Simulation summary

At the DD-PBE0 on HSE06 geometries level, a complex of a Ga-on-Hf substitution and a H interstitial (Ga_Hf–H_i) in HfZrO4 in Pc, monoclinic (polar orthorhombic phase, alternating Hf/Zr (001) layers, charge state +1, S = 1/2, approximately C1 symmetry) (remark: a lower, rearranged state exists) shows a summed spin population Σρ(Ga) of 0.00 electrons, a summed spin population Σρ(H) of 0.00 electrons, a summed spin population Σρ(Hf) of -0.02 electrons, a summed spin population Σρ(O) of 1.03 electrons and a summed spin population Σρ(Zr) of -0.01 electrons.